Crystal	Symmetry	Theory	Enthalpy of formation [eV atom⁻¹]
Mn$_2$Co$_3$Si	P6$_3$/mmc, hexagonal	DFT (PBEsol)	-0.16
Pd$_3$ZrSSe$_4$	P3m1, trigonal	r2SCAN+rVV10	-0.58